Compound	Symmetry	System	Method	Remark	Result
Ti<sub>3</sub>SnO<sub>8</sub>	P2	-	r²SCAN	-	electron polaron level below the CBM 0.72 eV; self-trapping energy of the electron polaron 0.14 eV; small electron polaron binding energy on a metal or metalloid site 0.14 eV
SrIrGa<sub>3</sub>	Cmcm	-	r²SCAN	-	magnetization M 0.0 μB/atom
Mg<sub>3</sub>Au<sub>2</sub>Ga<sub>3</sub>	Cmcm	(114) slab	r²SCAN	-	Cl adsorption energy (r2SCAN) -1.72 eV
scheelite ErVO<sub>4</sub>	-	(001) slab	r²SCAN	4f levels left out	ionization energy 7.7 eV
LaZn<sub>2</sub>PN<sub>4</sub>	I-42m	-	derived from a search for surface states (r2SCAN)	may differ on a face or cut of like energy	fraction of the bulk semilocal band gap retained at the surface 68 %
Nb<sub>6</sub>IrGa	Pm-3	(312) slab	r²SCAN	-	work function Φ 3.8 eV
UFeGa	P-62m	-	r²SCAN	-	atomic volume 17 Å^3/atom
MgAlAsTe	R3m	(11-20) slab	r2SCAN+rVV10	-	ionization energy 5.4 eV